[LAK on r2SCAN geometries] amorphous indium gallium zinc oxide with an atomic ratio of In:Ga:Zn = 3:1:1, In atom (neighbours O at 2.06, 2.07, 2.12, 2.12 and 2.40 Å; nearest metal Ga at 3.17 Å; 3.98 Å from the defect) at an O vacancy with one H 2.4 Å away (charge 0; as H on metal; the missing O was bonded to 3 In and 1 Ga; the metals nearest to the vacant site are Ga at 1.6 Å, In at 2.3 Å, In at 2.5 Å, In at 3.6 Å and Ga at 3.8 Å) (remark: not checked against measurements; a learned potential made the glass; it may ionize in a larger cell; the isotropic part lacks core polarization; this form is never the stable one in HSE06): ¹¹⁵In isotropic hyperfine coupling constant = 114 MHz, principal hyperfine parameter Aii of ¹¹⁵In (smallest in magnitude) = 111 MHz, ¹¹⁵In A-tensor principal value (middle by absolute value) = 111 MHz, principal value of A(¹¹⁵In) with the largest magnitude = 121 MHz